First-principles data

- B2 MgAu (Pm-3m): r2SCAN+D4 density of states within about 0.2 eV of the Fermi level 0.266 states/eV per atom, mean Fermi velocity 14.10 10⁵ m/s
- tetragonal Al4CuRu (P4/mmm, No. 123), +2.25% shear strain between [100] and [001]: GGA-PBEsol density of states within about 0.2 eV of the Fermi level 0.347 states/eV per atom, energy relative to the unstrained cell 1.176 meV/atom, shear stress 1.009 GPa
- α-Ta, at 4 GPa: GGA-PBE density of states within about 0.2 eV of the Fermi level 1.320 states/eV per atom, mean Fermi velocity 6.019 10⁵ m/s
- tetragonal AlCuNiRu (P4mm, No. 99): GGA-PBE density of states within about 0.2 eV of the Fermi level 0.975 states/eV per atom, mean Fermi velocity 2.618 10⁵ m/s
- monoclinic Mo5Ta (P2/m, No. 10): GGA-PBE density of states within about 0.2 eV of the Fermi level 0.504 states/eV per atom
- Ta5Nb (P2/m): GGA-PBE density of states within about 0.2 eV of the Fermi level 1.329 states/eV per atom
- Nb3Co3GeSi2 (P-6): GGA-PBE density of states within about 0.2 eV of the Fermi level 0.878 states/eV per atom
- orthorhombic Ni3Pd (Pmmm, No. 47): GGA-PBEsol density of states within about 0.2 eV of the Fermi level 1.643 states/eV per atom, mean Fermi velocity 2.221 10⁵ m/s, spin polarisation near the Fermi level -80.49 %, largest spin moment on one atom 0.724 μB
- trigonal MoN2Ti (P-3m1, No. 164), on the lattice of ZrMoN2: GGA-PBEsol (remark: doubtful) density of states within about 0.2 eV of the Fermi level 0.306 states/eV per atom
- hexagonal GeMnPd (P-62m, No. 189), on the lattice of TiPdGe: GGA-PBEsol density of states within about 0.2 eV of the Fermi level 0.471 states/eV per atom, spin polarisation near the Fermi level -40.56 %, largest spin moment on one atom 3.494 μB
- orthorhombic MoP4Ta2W (Pmm2, No. 25): GGA-PBEsol density of states within about 0.2 eV of the Fermi level 0.429 states/eV per atom
- ZrAlB4 (Pmmm): GGA-PBEsol density of states within about 0.2 eV of the Fermi level 0.161 states/eV per atom